Within r2SCAN+rVV10, Fm-3m VN(100) on F-43m ScPtSb(100) is found to have a shortest interatomic distance across the interface of 2.05 Å and a dipole potential step across the interface of -0.406 eV.
Within r2SCAN+rVV10, I41/amd Sn(100) on Cmcm Hf3AlN(001), fit 3 is found to have a work of separation of 2.33 J m⁻², a shortest interatomic distance across the interface of 2.92 Å and a work function difference (Sn minus Hf3AlN) of 0.495 eV.
Within r2SCAN+rVV10, P4/n SrBr2(001) on F-43m ZnTe(100) is found to have a work of separation of 0.344 J m⁻², a shortest interatomic distance across the interface of 2.40 Å and a dipole potential step across the interface of -0.431 eV.
Within a dielectric-dependent hybrid with spin–orbit coupling, the β-Al0.5In0.25Ga1.25O3/β-(AlxIn1−x)2O3 (x = 0.75) heterojunction (substrate: β-Ga2O3(010)) (remark: this method failed a lab check: barrier for holes) is found to have a hole barrier from β-Al0.5In0.25Ga1.25O3 into β-Al1.5In0.5O3 of 0.334 eV.
the F-43m InP(110)/R-3c LaAlO3(11-20) heterointerface was studied in r2SCAN+rVV10 with HSE06 band edges, where its hole barrier from InP into LaAlO3 equals 2.49 eV and its electron barrier from LaAlO3 into InP equals -1.37 eV.
Within r2SCAN+rVV10, Fm-3m Cu(111) on R3m KBrO3(11-20), fit 2 is found to have a shortest interatomic distance across the interface of 1.86 Å and a dipole potential step across the interface of 0.454 eV.
Within r2SCAN+rVV10, Ag(111) bonded to YF3(111) is found to have an interface spacing of 2.18 Å.
La3MgN (Pm-3m) was studied in r2SCAN, where its formation energy from the elements equals -0.71 eV/atom.